Computed values

## aminated monoclinic HfO2(001), with 3.8 bridging NH2 and 3.8 bridging OH per nm², HfCl4 adsorbed on a full inhibitor layer of butanethiol (bound by BuSH + NH2* → C4H9S* + NH3; 3.8 per nm²), 1.06 nm² cell, gas at 10 Pa
transition-state theory on optB88-vdW//r2SCAN+rVV10 results
remark: not checked against measurements; the slab has a lower form; with estimated vibrations
log₁₀ of the equilibrium fractional surface coverage of the undissociated molecule at 250 °C, reactions excluded: -9.0

## TiN(111) covered by a complete O layer continuing the N sublattice, with H on one third of the O atoms, reaction C5H13O2Si* + H2O → C5H14O3Si + H* at a full inhibitor layer of trimethoxy(propyl)silane (bound by Si(nPr)(OMe)3 + H* → SiC5H13O2* + CH4O; 1.8 per nm²), 1.62 nm² cell, gas at 10 Pa
transition-state theory on optB88-vdW//r2SCAN+rVV10 results
remark: r2SCAN+rVV10 missed its lab check on layers' densities and losses; other bonds change too; with estimated vibrations
log10 of the net turnover frequency in s⁻¹ at 150 °C, neglecting competing reactions: -21.9
log10 of the net turnover frequency in s⁻¹ at 250 °C, neglecting competing reactions: -17.6
log10 of the net turnover frequency in s⁻¹ at 350 °C, neglecting competing reactions: -14.6
log10 of the net turnover frequency in s⁻¹ at 450 °C, neglecting competing reactions: -12.5

## W (110), bare, reaction HfCp(NMe2)3 → Hf(C5H5)(NMe2)2* + NMe2* (HfCp(NMe2)3 = (cyclopentadienyl)tris(dimethylamido)hafnium) at a full inhibitor layer of (dimethylamino)dimethyl(octyl)silane (bound by SiMe2(nOct)(NMe2) → SiC11H26N* + CH3*; 1.3 per nm²), 1.48 nm² cell, gas at 10 Pa
transition-state theory on r2SCAN+rVV10 results
remark: not checked against measurements; an unconfirmed saddle; the inhibitors move aside, over an unknown barrier; with estimated vibrations
log10(A / s⁻¹) for the reaction from the adsorbed state at 250 °C: 8.2
log10(k/s⁻¹) from the adsorbed state at 250 °C: -8.7

## α-cristobalite SiO2(101) (Si-H coverage 4.9 nm⁻²), (1-ethyl-1,4-cyclohexadiene)(ethylbenzene)ruthenium adsorbed, 1.63 nm² cell
r2SCAN+rVV10 results
remark: not checked against measurements
adsorption energy for molecular (undissociated) adsorption, negative if favorable: -0.63 eV

## Ru (0001), bare, reaction HfCp2Me2 → C12H15Hf* + H* (by C-H scission; HfCp2Me2 = bis(cyclopentadienyl)dimethylhafnium) at a full inhibitor layer of acetic acid (bound by AcOH → C2H3O2* + ½ H2; 7.6 per nm²), less one molecule per cell,, 1.57 nm² cell, gas at 10 Pa
transition-state theory on optB88-vdW//r2SCAN+rVV10 results
remark: not checked against measurements; a higher saddle may lie on the way; a product has no bond to the surface, and might desorb; from a constrained structure, not a true saddle; includes a rearrangement of the surface; other bonds change too; the inhibitors move aside, over an unknown barrier; with estimated vibrations
log10 of the net turnover frequency in s⁻¹ at 150 °C, neglecting competing reactions: -31.0
log10 of the net turnover frequency in s⁻¹ at 250 °C, neglecting competing reactions: -25.7
log10 of the net turnover frequency in s⁻¹ at 350 °C, neglecting competing reactions: -22.1

## Cu (111), bare, tricarbonyl(trimethylenemethane)ruthenium adsorbed on a full inhibitor layer of 1,3-diisopropylimidazol-2-ylidene (bound by IiPr → IiPr*; 1.3 per nm²), less one molecule per cell,, 1.48 nm² cell, gas at 10 Pa
transition-state theory on r2SCAN+rVV10 results
remark: not checked against measurements; with estimated vibrations
log₁₀ of the equilibrium fractional surface coverage of the undissociated molecule at 250 °C, reactions excluded: -3.0